gas-phase dissociative electron attachment e⁻ + ZnCl2(SMe2) → ZnCl(SMe2)⁻ (as loosely held pieces) + Cl by PBE0-D3(BJ)//ωB97X-D3(BJ) (remark: not checked against measurements) => thermochemical threshold at 0 K 2.73 eV
gas-phase dissociative ionization e⁻ + Si(OH)(OEt)3 → Si(OEt)3 + OH⁺ + 2 e⁻ by ωB97M-V//ωB97X-D3(BJ) (remark: not checked against measurements) => thermochemical threshold at 0 K 18.92 eV
gas-phase dissociative ionization e⁻ + GaMe2(AsH3) → GaMe(AsH3)⁺ + CH3 + 2 e⁻ by B2GP-PLYP-D3(BJ)//ωB97X-D3(BJ) (remark: not checked against measurements) => thermochemical threshold at 0 K 8.46 eV
the gas-phase dissociative electron attachment e⁻ + SiMe2 → SiMe⁻ + CH3 by CCSD(T)//ωB97X-D3(BJ) (remark: not checked against measurements) => thermochemical threshold at 0 K 2.30 eV